Within r²SCAN, Sr2UCu2S5 in C2/m is found to have a largest local spin magnetic moment μ_spin of 1.932 μ_B.
Within PBE0, Ba3TiFe2O9 in P-3m1 is found to have a largest local spin magnetic moment μ_spin of 3.560 μ_B.
The (11-20) surface of NiGeO3 in R-3 (9.9 Å film) was studied in r2SCAN+rVV10, where its largest local spin magnetic moment μ_spin equals 1.692 μ_B.
inverse spinel CuGa2O4 in Imma was studied in vdW-DF2, where its largest local spin magnetic moment μ_spin equals 0.603 μ_B.
Na4CoO4 in P-1 was studied in SCAN+rVV10 (remark: not the ground state), where its largest local spin magnetic moment μ_spin equals 3.141 μ_B.
Within r2SCAN+rVV10, the Cu_{i}⁰ defect in MnS2O6F2 in P-3 (supercell size: 33 atoms) is found to have a largest local spin magnetic moment μ_spin of 4.463 μ_B.
Within r2SCAN+rVV10, the V_{F}⁰ defect in Na3MoO3F3 in R3 (supercell size: 30 atoms) (remark: doubtful: the result may have an error that comes from the set-up or the analysis) is found to have a largest local spin magnetic moment μ_spin of 0.339 μ_B.
Within HISS, the RbNiBr3 (10-10) surface in P6_3/mmc (film 18.8 angstroms in thickness) (remark: not the ground state) is found to have a largest local spin magnetic moment μ_spin of 1.690 μ_B.
Within HISS, the (11-20) surface of Co3NiCu2 in P-6m2 (7.4 Å film) is found to have a largest local spin magnetic moment μ_spin of 2.214 μ_B.
Within HSE, the UAu2Al2 (110) surface in Cmme (film 4.3 angstroms in thickness) (remark: not the ground state; doubtful: the result may have an error that comes from the set-up or the analysis) is found to have a largest local spin magnetic moment μ_spin of 2.733 μ_B.
Mg2VI6 in P-1 was studied in rVV10, where its largest local spin magnetic moment μ_spin equals 2.739 μ_B.
Within r²SCAN, SrRuIrO6 in P312 (remark: doubtful) is found to have a largest local spin magnetic moment μ_spin of 1.628 μ_B.
VPd3 in Pm-3m was studied in r²SCAN (remark: not the ground state), where its largest local spin magnetic moment μ_spin equals 1.851 μ_B.
Within MGGAC, the V_{Y}⁰ defect in Y2CI2 in P-3m1 (supercell size: 45 atoms) (remark: doubtful: differences from other cells or methods may come from unequal k-meshes, smearings or other settings) is found to have a largest local spin magnetic moment μ_spin of 0.363 μ_B.
the NdNi2Sb2 (100) surface in P4/nmm (film 4.4 angstroms in thickness) was studied in GGA-PBEsol (remark: doubtful: the result may have an error that comes from the set-up or the analysis), where its largest local spin magnetic moment μ_spin equals 3.193 μ_B.
KUF6 in R-3 was studied in r²SCAN, where its largest local spin magnetic moment μ_spin equals 0.874 μ_B.